DFT results

Experiment gives InN (P63mc) an electron affinity of 5.8 eV (approximate). Calculations on the w-InN (112̄0) surface (5.4 Å film) with PBE yield an E_vac − E_CBM of 4.81 eV. Calculations on the (001) surface of rock-salt LaAs (Fm-3m) (15.5 Å film) with PBE+SOC yield an E_vac − E_CBM of 3.66 eV. With PBE+D3(BJ), we obtain for a two-dimensional crystal of ordered InTe₀.₅Se₀.₅ (Cm) (1 layer) (remark: doubtful) an E_vac − E_CBM of 4.14 eV. Calculations on the (100) facet of indium gallium phosphide (In₂GaP₃) (Imm2) (8.1 Å film) with PBE yield an E_vac − E_CBM of 3.99 eV. Calculations on a two-dimensional crystal of ordered W₀.₅Mo₀.₅S₂ (C2/m) (4 layers) with PBE yield an E_vac − E_CBM of 4.24 eV. As measured, TiO2 (rutile, P42/mnm) has an electron affinity of 3.9 eV (approximate). With r2SCAN, we obtain for the rutile TiO₂ (001) surface (4.4 Å film) an E_vac − E_CBM of 3.87 eV. Calculations on the (11-20) surface of Al5PAs3Sb (R3m) (6.1 Å film) with revTPSS yield an E_vac − E_CBM of 5.02 eV. With PBE+D3(BJ), we obtain for the AlGa₂AsSb₂ (100) surface (Imm2) (4.3 Å film) an E_vac − E_CBM of 4.08 eV. Calculations on a two-dimensional crystal of Sb₂Te₃ (Pnma) (2 layers) with PBE+D4 yield an E_vac − E_CBM of 4.06 eV. With LDA, we obtain for the (112̄0) facet of magnesium sulfide (MgS₂) (R3̄m) (21.9 Å film) an E_vac − E_CBM of 4.28 eV. Calculations on a sheet of W3S4Se2 (Cm) (2 layers) with PBE (remark: doubtful) yield an E_vac − E_CBM of 4.48 eV. Calculations on the 4H-SiC (101̄0) surface (P6₃mc) (5.4 Å film, hydrogen-capped) with r2SCAN yield an E_vac − E_CBM of 1.72 eV. With LDA, we obtain for the ordered Ge₀.₅Si₀.₅O₂ (001) surface (P2₁/c) (4.7 Å film) an E_vac − E_CBM of 3.85 eV. Calculations on a two-dimensional crystal of ordered In₀.₇₅Ga₀.₂₅Se₀.₇₅S₀.₂₅ (Cm) (2 layers) with r2SCAN+D4 (remark: doubtful) yield an E_vac − E_CBM of 4.21 eV. Calculations on the zinc-blende Si₀.₅Ge₀.₅ (110) surface (7.9 Å film, hydrogen-capped) with HSE06@PBE yield an E_vac − E_CBM of 3.06 eV. In the lab, SiO2 (amorphous) shows an electron affinity of 0.9 eV (298 K). Calculations on the α-cristobalite SiO₂ (001) surface (P4₃2₁2) (7.0 Å film) with r2SCAN+D4 yield an E_vac − E_CBM of 4.20 eV. With PBE, we obtain for the (001) surface of WTiO4 (P21/c) (9.8 Å film) an E_vac − E_CBM of 4.60 eV. With r2SCAN, we obtain for the (010) facet of lead zinc oxide (PbZnO₂) (P2₁/m) (16.5 Å film) (remark: doubtful: the cells may differ in a second way, such as a distortion that only some of them made, so their differences needn't come from the stated change) an E_vac − E_CBM of 2.92 eV. Calculations on a two-dimensional crystal of ordered PtSTe₀.₂₅Se₀.₇₅ with LDA (remark: doubtful) yield an E_vac − E_CBM of 5.20 eV. Experimentally, BN (cubic, F-43m) has an electron affinity of -0.3 eV. Calculations on the w-BN (101̄0) surface (11.0 Å film) with HSE06 yield an E_vac − E_CBM of 2.03 eV. Calculations on the ordered GeS₀.₅Te₀.₅ (010) surface (Cm) (4.0 Å film) with PBE0@PBE yield an E_vac − E_CBM of 3.37 eV. With r2SCAN, we obtain for the (010) surface of CaMgSi (Pnma) (6.6 Å film) an E_vac − E_CBM of 3.54 eV. With HSE06+D3(BJ), we obtain for the (112̄0) facet of indium gallium arsenide (In₂GaAs₃) (P3m1) (8.4 Å film) an E_vac − E_CBM of 3.70 eV. With PBEsol, we obtain for the (0001) facet of strontium chromium nitride (Sr₃CrN₃) (P6₃/m) (5.2 Å film) an E_vac − E_CBM of 1.88 eV.